DFT results

With r²SCAN, we obtain for NiPd3Si4 (012) (P21/m) (no spin) a work function of 4.8 eV. Calculations on Tl3LuCd4Zn6Mn2Sc2S18 (P-3m1) with r²SCAN yield a bulk modulus K of 62 GPa. With r2SCANh, we obtain for Ba2In2O5 (I422) a magnetization M of 0.0 μ_B/atom. Calculations on ordered Cd0.4Zn0.6Se (I-4m2) (light: lamp, lifetime: 1, gap: HSE06, bands: semilocal) with HSE06, with r2SCAN's spin-orbit correction yield a calculated cell absorber Eg of 1.76 eV. With diffusion Monte Carlo on cohesion (with LDA's fixed nodes, against r2SCAN), we obtain for Al3BC3 (P63/mmc) a DMC correction to E_coh of -0.04 eV per atom. With r²SCAN, we obtain for Ba3YWAs5 (P-1) a crystal density of 5.47 g/cm³, an energy above the lowest-energy combination of other phases of 92 meV atom⁻¹ and an E_coh per atom of 4.37 eV per atom. With r2SCAN+U, we obtain for BiFe3O6 (Pna21) a crystal density of 6.47 g/cm³ and an energy above the lowest-energy combination of other phases of 42 meV atom⁻¹. With r2SCAN+U, we obtain for YMo3O6 (Ia-3) a noncollinear stabilization energy relative to the most stable collinear configuration of 0.8 meV per magnetic atom, an energy gain of noncollinear order at fixed geometry of 2.1 meV per magnetic atom, an energy gain of noncoplanar order over the lowest coplanar or collinear state of 0.4 meV per magnetic atom, an energy gain of the lowest magnetic state found (collinear or noncollinear) over the trial's own order of 0.8 meV per magnetic atom, a ∠(Si, Sj) for the closest spins that are neither parallel nor antiparallel of 120 degrees and a m_net per magnetic atom (spins free to rotate) of 0.00 Bohr magnetons. With r2SCAN+rVV10, we obtain for Nb4S5 (Cmc21) a magnetization M of 0.0 μ_B/atom. Calculations on V9InSn2 (P42/mmc) with r²SCAN yield a crystal density of 7.04 g/cm³, an energy above the lowest-energy combination of other phases of 17 meV atom⁻¹, an E_coh per atom of 4.34 eV per atom and a density of states at the Fermi energy of 0.64 per eV per atom. With r²SCAN, we obtain for the (11-2) surface of Mg3Be2(CN2)5 (C2/m) a surface energy σ of 0.5 J/m². With r²SCAN, we obtain for Nb3C (P-31m) a crystal density of 7.79 g/cm³, an energy above the lowest-energy combination of other phases of 130 meV atom⁻¹, an E_coh per atom of 7.04 eV per atom and a density of states at the Fermi energy of 0.59 per eV per atom. Calculations on Zn3(PO4)2 (P-1) with HSE yield a calculated energy band gap of 5.2 eV. With r²SCAN, we obtain for TaV2C2 (C2/m) a crystal density of 9.16 g/cm³, an energy above the lowest-energy combination of other phases of 32 meV atom⁻¹, an E_coh per atom of 7.13 eV per atom and a density of states at the Fermi energy of 0.39 per eV per atom. Calculations on Li2CoO2 (P-3m1) with r2SCAN+U yield a calculated energy band gap of 3.2 eV. Calculations on WRu3 (P-6m2) with r²SCAN yield a bulk modulus K of 327 GPa. Calculations on CaLaMo2O7 (C2/c) with r2SCAN+U yield a maximum on-site magnetic moment of 1.12 Bohr magnetons, a spontaneous magnetization of 0.24 T and an E(lowest non-FM order) − E(FM) of 9 meV per magnetic atom. With PET-MAD, harmonic, on a structure that the potential relaxed and DFT didn't, we obtain for Ag3Sn6As (P21/m) a frequency of the softest zone-centre optic mode with a machine-learning interatomic potential (negative when imaginary) of 4 cm⁻¹, a MLIP highest zone-center phonon frequency without the non-analytical correction of 226 cm⁻¹, a phonon ω_min over cell-doubling q (ML potential, < 0 if imaginary) of 2 cm⁻¹, a largest imaginary phonon frequency from a machine-learning potential (given as negative, 0 if none) of 0 cm⁻¹, an upper limit of the phonon spectrum predicted by an ML potential of 228 cm⁻¹ and an average phonon frequency from a machine-learning interatomic potential of 115 cm⁻¹. With PBEsol+DMFT at 600 K with a fixed double counting, paramagnetic, we obtain for CrFeAl2 (Fm-3m) (double counting: fixed, bands: pbesol, kelvin: 600) a charge gap of the paramagnetic DMFT solution of 0.0 eV, a long-time μ_loc (DMFT) of 2.89 Bohr magnetons and an instantaneous on-site magnetic moment m_inst (DMFT) of 3.23 Bohr magnetons. With r2SCAN+rVV10, we obtain for Bi3InSe6 (P21/m) a magnetization M of 0.0 μ_B/atom. Calculations on Ge2SiS6 (I212121) with r2SCAN+rVV10 yield a crystal density of 2.97 g/cm³, an energy above the lowest-energy combination of other phases of 2 meV atom⁻¹ and an E_coh per atom of 4.00 eV per atom. With r2SCAN+rVV10, we obtain for the (011) surface of CdBr3Cl2 (P-1) a surface energy σ of 0.2 J/m². With r2SCAN+U+rVV10, we obtain for SnMo2O6 (Pmn21) a crystal density of 6.43 g/cm³, an energy above the lowest-energy combination of other phases of 11 meV atom⁻¹ and a density of states at the Fermi energy of 0.07 per eV per atom. With r²SCAN, we obtain for TiFe2Ir3 (P-3m1) a V/N of 14 Å³ per atom. Calculations on VPt2Sb3 (P1) with r2SCAN+rVV10 yield a crystal density of 10.74 g/cm³, an energy above the lowest-energy combination of other phases of 114 meV atom⁻¹, an E_coh per atom of 4.68 eV per atom and a density of states at the Fermi energy of 0.27 per eV per atom. With r²SCAN, we obtain for Li2CoSn5 (I-42d) a magnetization M of 0.0 μ_B/atom. With r²SCAN, we obtain for CsFeMoO5 (Cmcm) a calculated energy band gap of 1.5 eV. With r²SCAN, we obtain for Sr2Ni15Cu2 (R-3m) a crystal density of 8.01 g/cm³, an energy above the lowest-energy combination of other phases of 44 meV atom⁻¹, an E_coh per atom of 4.25 eV per atom and a density of states at the Fermi energy of 0.97 per eV per atom. With r2SCAN+U, we obtain for Cr2(OH)3Cl3 (Cm) a bulk modulus K of 30 GPa. Calculations on Ca3Hf2Ge (P21/m) with r²SCAN yield a V/N of 30 Å³ per atom. With r²SCAN, we obtain for Fe3PtAl3Si (R3) a magnetization M of 0.7 μ_B/atom. Calculations on YFe2B2 (I4/mmm) with r²SCAN yield a rigidity modulus of 86 GPa and a modulus of elasticity in tension of 215 GPa.